Computed values

r2SCAN run on La2MgPd3Ge4 (P-4m2) finished: La-site V_zz = 6.38 ×10²¹ V/m², La-site field-gradient asymmetry parameter = 0.06, magnitude of the La quadrupole coupling constant = 31.8 MHz, highest zero-field quadrupole resonance frequency of the La nuclei = 6.81 MHz, Mg-site V_zz = -0.49 ×10²¹ V/m², Mg-site field-gradient asymmetry parameter = 0.00
r2SCAN run on KAc4F13 (I-4) finished: K-site V_zz = -1.28 ×10²¹ V/m², K-site field-gradient asymmetry parameter = 0.00, magnitude of the K quadrupole coupling constant = 1.87 MHz, highest zero-field quadrupole resonance frequency of the K nuclei = 0.934 MHz, Ac-site V_zz = 20.5 ×10²¹ V/m², Ac-site field-gradient asymmetry parameter = 0.97
r2SCAN run on La6Ir3In (P21/m) finished: In-site V_zz = 12.5 ×10²¹ V/m², In-site field-gradient asymmetry parameter = 0.74, magnitude of the In quadrupole coupling constant = 234 MHz, highest zero-field quadrupole resonance frequency of the In nuclei = 37.2 MHz
r2SCAN+U run on Cu2NiGeO4 (P2/m) finished: Ni-site V_zz = 3.05 ×10²¹ V/m², Ni-site field-gradient asymmetry parameter = 0.08, magnitude of the Ni quadrupole coupling constant = 11.9 MHz, highest zero-field quadrupole resonance frequency of the Ni nuclei = 5.97 MHz, Ge-site V_zz = -8.62 ×10²¹ V/m², Ge-site field-gradient asymmetry parameter = 0.54
r2SCAN+U run on CdFe2AsO4 (C2/c) finished: Cd-site V_zz = 8.54 ×10²¹ V/m², Cd-site field-gradient asymmetry parameter = 0.72, As-site V_zz = -32.4 ×10²¹ V/m², As-site field-gradient asymmetry parameter = 0.06, magnitude of the As quadrupole coupling constant = 243 MHz, highest zero-field quadrupole resonance frequency of the As nuclei = 122 MHz
r2SCAN run on Zr4SiAs (P4/mcc) finished: As-site V_zz = 18.1 ×10²¹ V/m², As-site field-gradient asymmetry parameter = 0.00, magnitude of the As quadrupole coupling constant = 136 MHz, highest zero-field quadrupole resonance frequency of the As nuclei = 68.1 MHz
r2SCAN run on Ag4ZnF7 (C2/m) finished: Zn-site V_zz = 3.77 ×10²¹ V/m², Zn-site field-gradient asymmetry parameter = 0.94, magnitude of the Zn quadrupole coupling constant = 11.1 MHz, highest zero-field quadrupole resonance frequency of the Zn nuclei = 2.97 MHz
r2SCAN run on SrAgScSe2S (Cmcm) finished: Ag-site V_zz = 1.03 ×10²¹ V/m², Ag-site field-gradient asymmetry parameter = 0.55, Sr-site V_zz = 0.56 ×10²¹ V/m², Sr-site field-gradient asymmetry parameter = 0.77, magnitude of the Sr quadrupole coupling constant = 4.13 MHz, highest zero-field quadrupole resonance frequency of the Sr nuclei = 0.654 MHz
r2SCAN+U run on Sr4Nb3MoO12 (Im-3m) finished: Sr-site V_zz = -0.42 ×10²¹ V/m², Sr-site field-gradient asymmetry parameter = 0.00, magnitude of the Sr quadrupole coupling constant = 3.09 MHz, highest zero-field quadrupole resonance frequency of the Sr nuclei = 0.515 MHz, Nb-site V_zz = -4.10 ×10²¹ V/m², Nb-site field-gradient asymmetry parameter = 0.00
r2SCAN run on Co5GaAl4 (P4/mmm) finished: Ga-site V_zz = 0.94 ×10²¹ V/m², Ga-site field-gradient asymmetry parameter = 0.71, magnitude of the Ga quadrupole coupling constant = 3.88 MHz, highest zero-field quadrupole resonance frequency of the Ga nuclei = 2.10 MHz
r2SCAN+U run on CsTlPuCl6 (Cc) finished: Cs-site V_zz = -0.40 ×10²¹ V/m², Cs-site field-gradient asymmetry parameter = 0.79, magnitude of the Cs quadrupole coupling constant = 0.033 MHz, highest zero-field quadrupole resonance frequency of the Cs nuclei = 0.007 MHz, Tl-site V_zz = 3.19 ×10²¹ V/m², Tl-site field-gradient asymmetry parameter = 0.59
r2SCAN run on LaPdSbH (P3m1) finished: H-site V_zz = 0.30 ×10²¹ V/m², H-site field-gradient asymmetry parameter = 0.00, magnitude of the H quadrupole coupling constant = 0.021 MHz, highest zero-field quadrupole resonance frequency of the H nuclei = 0.016 MHz
r2SCAN+rVV10 run on C8H9NO6 (P-1) finished: N-site V_zz = -3.17 ×10²¹ V/m², N-site field-gradient asymmetry parameter = 0.87, magnitude of the N quadrupole coupling constant = 1.56 MHz, highest zero-field quadrupole resonance frequency of the N nuclei = 1.52 MHz
r2SCAN run on AuTa2S4 (Imm2) finished: Ta-site V_zz = -13.3 ×10²¹ V/m², Ta-site field-gradient asymmetry parameter = 0.16, magnitude of the Ta quadrupole coupling constant = 1020 MHz, highest zero-field quadrupole resonance frequency of the Ta nuclei = 218 MHz
r2SCAN run on Hf5ZrFe4 (P4/mmm) finished: Zr-site V_zz = 0.91 ×10²¹ V/m², Zr-site field-gradient asymmetry parameter = 0.00, magnitude of the Zr quadrupole coupling constant = 3.88 MHz, highest zero-field quadrupole resonance frequency of the Zr nuclei = 1.16 MHz
r2SCAN run on Sr2Mn2OSe2F2 (I4/mmm) finished: Se-site V_zz = 1.23 ×10²¹ V/m², Se-site field-gradient asymmetry parameter = 0.00, F-site V_zz = 0.40 ×10²¹ V/m², F-site field-gradient asymmetry parameter = 0.00
r2SCAN+rVV10 run on C16H13BrO2 (P21) finished: Br-site V_zz = 73.8 ×10²¹ V/m², Br-site field-gradient asymmetry parameter = 0.10, magnitude of the Br quadrupole coupling constant = 551 MHz, highest zero-field quadrupole resonance frequency of the Br nuclei = 276 MHz
r2SCAN+rVV10 run on CsAgCl2 (P4/nmm) finished: Cs-site V_zz = -0.59 ×10²¹ V/m², Cs-site field-gradient asymmetry parameter = 0.00, magnitude of the Cs quadrupole coupling constant = 0.049 MHz, highest zero-field quadrupole resonance frequency of the Cs nuclei = 0.011 MHz, Ag-site V_zz = -2.55 ×10²¹ V/m², Ag-site field-gradient asymmetry parameter = 0.00
r2SCAN run on CuInHfSe2S (Cmcm) finished: Se-site V_zz = 7.15 ×10²¹ V/m², Se-site field-gradient asymmetry parameter = 0.23, S-site V_zz = 1.68 ×10²¹ V/m², S-site field-gradient asymmetry parameter = 0.87, magnitude of the S quadrupole coupling constant = 2.82 MHz, highest zero-field quadrupole resonance frequency of the S nuclei = 1.58 MHz
r2SCAN+rVV10 run on SrCaIrGa (R3m) finished: Sr-site V_zz = -1.71 ×10²¹ V/m², Sr-site field-gradient asymmetry parameter = 0.00, magnitude of the Sr quadrupole coupling constant = 12.6 MHz, highest zero-field quadrupole resonance frequency of the Sr nuclei = 2.10 MHz, Ca-site V_zz = 0.20 ×10²¹ V/m², Ca-site field-gradient asymmetry parameter = 0.00
r2SCAN run on Zr4In3Al (P4/mmm) finished: Al-site V_zz = -2.92 ×10²¹ V/m², Al-site field-gradient asymmetry parameter = 0.00, magnitude of the Al quadrupole coupling constant = 10.3 MHz, highest zero-field quadrupole resonance frequency of the Al nuclei = 3.10 MHz
r2SCAN+rVV10 run on Tb4Sb3 (I-43d) finished: Sb-site V_zz = 8.21 ×10²¹ V/m², Sb-site field-gradient asymmetry parameter = 0.00, magnitude of the Sb quadrupole coupling constant = 108 MHz, highest zero-field quadrupole resonance frequency of the Sb nuclei = 32.3 MHz
r2SCAN run on Ag5Se2S (Imm2) finished: Se-site V_zz = -6.06 ×10²¹ V/m², Se-site field-gradient asymmetry parameter = 0.14, S-site V_zz = 2.73 ×10²¹ V/m², S-site field-gradient asymmetry parameter = 0.99, magnitude of the S quadrupole coupling constant = 4.57 MHz, highest zero-field quadrupole resonance frequency of the S nuclei = 2.63 MHz
r2SCAN+U+rVV10 run on CsKMnI4 (P21/m) finished: Cs-site V_zz = -3.07 ×10²¹ V/m², Cs-site field-gradient asymmetry parameter = 0.58, magnitude of the Cs quadrupole coupling constant = 0.254 MHz, highest zero-field quadrupole resonance frequency of the Cs nuclei = 0.053 MHz, K-site V_zz = -0.78 ×10²¹ V/m², K-site field-gradient asymmetry parameter = 0.70
r2SCAN run on SrCu2Ga2Al (Cmcm) finished: Sr-site V_zz = -3.19 ×10²¹ V/m², Sr-site field-gradient asymmetry parameter = 0.81, magnitude of the Sr quadrupole coupling constant = 23.5 MHz, highest zero-field quadrupole resonance frequency of the Sr nuclei = 3.70 MHz, Cu-site V_zz = -1.87 ×10²¹ V/m², Cu-site field-gradient asymmetry parameter = 0.64
r2SCAN+rVV10 run on C16H18Br2N2Zn (P21/m) finished: Zn-site V_zz = 4.10 ×10²¹ V/m², Zn-site field-gradient asymmetry parameter = 0.65, magnitude of the Zn quadrupole coupling constant = 12.1 MHz, highest zero-field quadrupole resonance frequency of the Zn nuclei = 3.39 MHz, Br-site V_zz = 24.8 ×10²¹ V/m², Br-site field-gradient asymmetry parameter = 0.09
r2SCAN+rVV10 run on CsKPtBi2 (Pmma) finished: Cs-site V_zz = 3.41 ×10²¹ V/m², Cs-site field-gradient asymmetry parameter = 0.77, magnitude of the Cs quadrupole coupling constant = 0.283 MHz, highest zero-field quadrupole resonance frequency of the Cs nuclei = 0.057 MHz, K-site V_zz = 3.93 ×10²¹ V/m², K-site field-gradient asymmetry parameter = 0.72
r2SCAN run on Sr2Pd2Pt (Immm) finished: Sr-site V_zz = -4.69 ×10²¹ V/m², Sr-site field-gradient asymmetry parameter = 0.37, magnitude of the Sr quadrupole coupling constant = 34.6 MHz, highest zero-field quadrupole resonance frequency of the Sr nuclei = 5.71 MHz, Pd-site V_zz = 12.1 ×10²¹ V/m², Pd-site field-gradient asymmetry parameter = 0.38
r2SCAN+U run on LiCrW2O8 (C2/c) finished: Li-site V_zz = -0.034 ×10²¹ V/m², Li-site field-gradient asymmetry parameter = 0.28, magnitude of the Li quadrupole coupling constant = 0.033 MHz, highest zero-field quadrupole resonance frequency of the Li nuclei = 0.017 MHz, Cr-site V_zz = -1.15 ×10²¹ V/m², Cr-site field-gradient asymmetry parameter = 0.27
r2SCAN run on LaIr3Al2 (P6/mmm) finished: La-site V_zz = 8.19 ×10²¹ V/m², La-site field-gradient asymmetry parameter = 0.00, magnitude of the La quadrupole coupling constant = 40.8 MHz, highest zero-field quadrupole resonance frequency of the La nuclei = 8.74 MHz, Al-site V_zz = -2.84 ×10²¹ V/m², Al-site field-gradient asymmetry parameter = 0.00
r2SCAN run on Sc3NiAl3Ge2 (P-62m) finished: Sc-site V_zz = 0.20 ×10²¹ V/m², Sc-site field-gradient asymmetry parameter = 0.08, magnitude of the Sc quadrupole coupling constant = 1.05 MHz, highest zero-field quadrupole resonance frequency of the Sc nuclei = 0.224 MHz, Ni-site V_zz = 0.62 ×10²¹ V/m², Ni-site field-gradient asymmetry parameter = 0.00
r2SCAN run on Ac3Nb2N5S2 (I4/mmm) finished: Nb-site V_zz = 13.8 ×10²¹ V/m², Nb-site field-gradient asymmetry parameter = 0.00, magnitude of the Nb quadrupole coupling constant = 107 MHz, highest zero-field quadrupole resonance frequency of the Nb nuclei = 17.8 MHz, S-site V_zz = 2.84 ×10²¹ V/m², S-site field-gradient asymmetry parameter = 0.00